DFT results

We ran rVV10 on a two-dimensional (2D) nanosheet of monoclinic Bi<sub>2</sub>Sb<sub>4</sub>SeTe<sub>8</sub> (C2/m) (1-layer-thick film) and found that its cleavage energy E<sub>cl</sub> is 0.43 J m⁻².
We ran rVV10 on a two-dimensional (2D) nanosheet of monoclinic Sn<sub>3</sub>Ti<sub>2</sub>S<sub>4</sub>Se<sub>6</sub> (Cm) (2 layers thick) and found that its cleavage energy E<sub>cl</sub> is 0.40 J m⁻².
We ran rVV10 on a two-dimensional (2D) nanosheet of trigonal ThLi<sub>2</sub>Br<sub>6</sub> (P-31m) (2 layers thick) and found that its cleavage energy E<sub>cl</sub> is 0.24 J m⁻².
We ran HSE06+D3 on a two-dimensional (2D) nanosheet of monoclinic SnGeSSe<sub>3</sub> (P2<sub>1</sub>/m) (2 layers thick) and found that its cleavage energy E<sub>cl</sub> is 0.23 J m⁻².